First-principles data

| Compound | Space group | Case | Theory | Remark | Result |
|---|---|---|---|---|---|
| Ni2BaAs2 | C2/m, no. 12 | - | DFT-PBEsol | - | shortest bond length from Ba to its first coordination sphere 3.365 angstrom; distance from barium to the furthest atom in its first coordination sphere 4.143 angstrom |
| TaBiBa2O6 | R-3, no. 148 | ε_biax = +2% in the (0001) plane | DFT-PBEsol | doubtful | shortest bond length from Ba to its first coordination sphere 2.763 angstrom |
| NaBaP6 | Cm, no. 8 | - | DFT-r2SCAN | - | shortest bond length from Ba to its first coordination sphere 3.174 angstrom; distance from barium to the furthest atom in its first coordination sphere 4.157 angstrom |
| HfBa2S4 | I4/mmm, no. 139 | ε_biax = -1.5% in the (100) plane | DFT-PBE | doubtful | shortest bond length from Ba to its first coordination sphere 3.025 angstrom |